Computed values

1. individual Se atom on a suspended, defect-free single-layer h-BN membrane: transition-state theory on HSE06-D3(BJ) on r²SCAN+rVV10 geometries (remark: not checked against measurements; bonds of the sheet break open; the atom probably desorbs more easily than it passes; rough, by a factor of ten or more; no tunnelling) decadic logarithm of the rate coefficient in s⁻¹ for surmounting the through-sheet barrier from the landing site at 25 °C -125.5, decadic logarithm of the rate coefficient in s⁻¹ for surmounting the through-sheet barrier from the landing site at 400 °C -49.1
2. surface-bound cyclohexa-1,3-diene on the (111) facet of Rh, chd: 1,3-cyclohexadiene: detailed balance with unit sticking on optB88-vdW//rev-vdW-DF2 (remark: the same calculation in rev-vdW-DF2 missed its lab check on binding energies) lg(k_des/s⁻¹) at T = 200 °C -6.1, lg(k_des/s⁻¹) at T = 300 °C -1.9, lg(k_des/s⁻¹) at T = 400 °C 1.1
3. bare Ru(0001) slab, C atom (in C9H10O3Ru; bonded to 3 C, and to Ru of the surface) of reacted tricarbonyl(2,3-dimethylbutadiene)ruthenium (split into C8H10O2Ru (on Ru) and CO (on Ru)), coverage = 0.99/nm2: r²SCAN ΔSCF on r²SCAN+rVV10 geometries (remark: not checked against measurements; other products may be lower) core-level C 1s binding-energy shift (relative to C bonded to 3 C and Ru in gaseous Ru(dmbd)(CO)3, after adding the adsorbate-free surface's work function) -1.62 eV, initial-state part of the C 1s shift (relative to C bonded to 3 C and Ru in gaseous Ru(dmbd)(CO)3, after adding the adsorbate-free surface's work function) 1.08 eV, final-state (screening) part of the C 1s shift (relative to C bonded to 3 C and Ru in gaseous Ru(dmbd)(CO)3, after adding the adsorbate-free surface's work function) -2.70 eV
4. perovskite-phase CaHfO₃, pseudomorphic (111) layer, equibiaxial strain +2%, crystal symmetry P21/c: r²SCAN+rVV10 (remark: not checked against measurements) average length of the bonds to calcium 2.464 angstrom, minimum Ca bond distance d_min 2.340 angstrom, ECN of Ca 6.4, greatest distance of any Ca atom from its ideal site 0.30 angstrom, average length of the bonds to hafnium 2.088 angstrom, minimum Hf bond distance d_min 2.077 angstrom